r2SCAN+rVV10 gives one Bi atom on unsupported monolayer 1H-MoS2 with a 21.8° tilt boundary of pentagon-heptagon pairs, S-S bonded (at the transition state for passing through) a d_⊥ from the sheet mid-plane of 0.37 Å, a Bader charge of Bi of 1.11 e, a r_min(Bi–S) of 2.48 Å, a r_min(Bi–Mo) of 2.75 Å and an E_def of the sheet of 3.80 eV.
optB88-vdW//rev-vdW-DF2 predicts that the reaction Ir(EtCp)(cod)* → Ir(cyclo[C(CHCH3)CHCHCHCH])(cod)* + H* on Ir(111) precovered with 3.7 NH per nm² (1.61 nm² cell, cod: 1,5-cyclooctadiene) (remark: the same calculation in rev-vdW-DF2 missed its lab check on clean surfaces' barriers; the search may have missed a lower arrangement of the layer; it binds differently on the clean surface) has an E_TS(covered) − E_TS(clean), both relative to the gas phase of 0.62 eV.
PBE0-D3(BJ)//ωB97X-D3(BJ) predicts that the gas-phase ion-pair formation e⁻ + AlHMeCl → AlMeCl⁺ + H⁻ + e⁻ (remark: not checked against measurements) has a thermodynamic energy threshold E_thr at 0 K of 9.80 eV.
DD-PBE0 predicts that amorphous indium gallium zinc oxide (In:Ga:Zn = 1:3:6 in atomic ratio) with interstitial oxygen (at a site where it rests at charge 0 as a peroxide ion, with O bonded to Ga at 1.88 Å, Zn at 2.04 Å, and O bonded to Ga at 1.99 Å, Zn at 2.00 Å, Fermi level at the conduction band minimum, against ½O2) (remark: a learned potential made the glass; not checked against measurements, and a related check on crystals missed; one site in one model) has a formation energy at charge 0 of 1.22 eV and a formation energy at charge -2 of -1.83 eV.